{"formula": "CrMoFe2As4", "sg": "Pm", "xc": "DFT-PBEsol", "E_f [eV per atom]": -0.23}
{"formula": "Bi2ScTe4", "sg": "R-3m, #166", "xc": "DFT-HSE06", "remark": "doubtful: it includes the strain energy of another functional's geometry", "E_f [eV per atom]": -0.53}
{"formula": "Au4BSi", "sg": "C2/m", "xc": "r2SCAN-L", "remark": "doubtful: it includes the strain energy of another functional's geometry", "E_f [eV per atom]": 0.37}
{"formula": "Al2HgPo4", "sg": "I-4, #82", "xc": "PBEsol+D3(BJ)", "remark": "doubtful: it includes the strain energy of another functional's geometry", "E_f [eV per atom]": -0.03}
{"formula": "PbNb3C", "sg": "Cmcm, #63", "xc": "PET-OMat-S (machine-learned potential)", "E_f [eV per atom]": -0.18}
{"formula": "Al4CoPt2", "sg": "P4/mmm, #123", "xc": "MACE-MPA-0 (machine-learned potential)", "E_f [eV per atom]": -0.84}
{"formula": "Al2SrBaF10", "sg": "C2, #5", "xc": "DFT-HSE06", "E_f [eV per atom]": -3.87}
{"formula": "Al4CuRh3", "sg": "Pmmm, #47", "xc": "MS2", "remark": "doubtful: it includes the strain energy of another functional's geometry", "E_f [eV per atom]": -0.86}
{"formula": "Li2Ba2AsBi", "sg": "P-6m2", "xc": "PET-OMat-S (machine-learned potential)", "E_f [eV per atom]": -0.88}
{"formula": "AuSi4Sb2", "sg": "C2/m, #12", "xc": "PET-OMat-S (machine-learned potential)", "E_f [eV per atom]": 0.26}
{"formula": "Mo4W3Nb2", "sg": "P-3m1, #164", "xc": "DFT-HSE06", "E_f [eV per atom]": -0.11}
{"formula": "PtRuBaO6", "sg": "P-31c, #163", "xc": "TM", "remark": "doubtful: it includes the strain energy of another functional's geometry", "E_f [eV per atom]": -1.29}
{"formula": "C10H4P2S2", "sg": "P21/c, #14", "xc": "rVV10", "E_f [eV per atom]": 0.23}
{"formula": "Au4B4TeSSe6", "sg": "P1", "xc": "DFT-r2SCAN", "E_f [eV per atom]": -0.01}
{"formula": "Ge2S3", "sg": "Pnma, #62", "xc": "r2SCAN+rVV10", "E_f [eV per atom]": -0.34}
{"formula": "GaNi8", "sg": "I4/mmm, #139", "xc": "r2SCAN+rVV10", "E_f [eV per atom]": -0.10}
{"formula": "C4H7BrClNS2", "sg": "Cc, #9", "xc": "DFT-r2SCAN", "E_f [eV per atom]": -0.16}
{"formula": "Be2ZnSe3", "sg": "Cc", "xc": "DFT-HSE06", "E_f [eV per atom]": -0.90}
{"formula": "Co3SrB", "sg": "Imma, #74", "xc": "MACE-MPA-0 (machine-learned potential)", "E_f [eV per atom]": 0.04}
{"formula": "SnZnCuAgTe4", "sg": "Aem2, #39", "xc": "PET-OMAD-S (machine-learned potential)", "E_f [eV per atom]": -0.13}
{"formula": "Cu4AuRh", "sg": "Pmmm, #47", "xc": "DFT-HSE06", "remark": "doubtful: it includes the strain energy of another functional's geometry", "E_f [eV per atom]": 0.02}
{"formula": "Pt2Zr2O", "sg": "P4/mmm", "xc": "DFT-PBEsol", "E_f [eV per atom]": -1.23}
{"formula": "SrAg2SeTe", "sg": "P3m1", "xc": "r2SCAN-L", "remark": "doubtful: it includes the strain energy of another functional's geometry", "E_f [eV per atom]": -0.89}
{"formula": "C10H18Br2N4Te2Sn", "sg": "P-1, #2", "xc": "rVV10", "E_f [eV per atom]": -0.15}
{"formula": "Cu7Au3", "sg": "C2/m, #12", "xc": "DFT-PBEsol", "E_f [eV per atom]": -0.04}
{"formula": "zinc metasilicate", "sg": "Cmcm, #63", "experimental value": "ZnSiO3 (phase not stated): formation enthalpy = -1232 kJ/mol, or -2.554 eV/atom (298 K)", "xc": "DFT-PBEsol", "E_f [eV per atom]": -2.10}
{"formula": "Al2CuCo2Ti", "sg": "Amm2, #38", "xc": "DFT (LDA)", "remark": "doubtful: it includes the strain energy of another functional's geometry", "E_f [eV per atom]": -0.50}
{"formula": "Al3B3P4As2", "sg": "P3m1", "xc": "AM05+SOC", "remark": "doubtful: it includes the strain energy of another functional's geometry", "E_f [eV per atom]": -0.11}
{"formula": "RbCs3O2", "sg": "P-4m2, #115", "xc": "SCAN+rVV10", "E_f [eV per atom]": -1.15}
{"formula": "Sn2Se", "sg": "P63/mmc", "xc": "DFT-HSE06", "E_f [eV per atom]": -0.03}
{"formula": "TaHfGe", "sg": "I4/mmm, #139", "xc": "r2SCAN-L", "E_f [eV per atom]": -0.55}
{"formula": "HfTa3W4", "sg": "P4/mmm", "xc": "TPSS", "remark": "doubtful: it includes the strain energy of another functional's geometry", "E_f [eV per atom]": -0.02}